Computed values

a-SiO2 with an OH site density of 4.1 sites/nm², reaction O-[C4H12NSi]* + Hf(OtBu)4 → O-Hf(OtBu)3* + [C4H12NSi]OtBu (Hf(OtBu)4 = tetrakis(tert-butoxo)hafnium) at a full inhibitor layer of bis(dimethylamino)dimethylsilane (bound by SiMe2(NMe2)2 + H* → SiC4H12N* + C2H7N; 2.1 per nm²), less one molecule per cell,, surface cell area 1.45 nm², p = 10 Pa
functional: transition-state theory on ωB97M-V//r²SCAN+rVV10
remark: not checked against measurements; crowded by its periodic images; from a constrained structure, not a true saddle; one patch of a glass that a learned potential made; the reference layer relaxed to a lower form; the slab has a lower form; with estimated vibrations
log10 of the rate constant from the adsorbed state in s⁻¹ at 250 °C: -5.3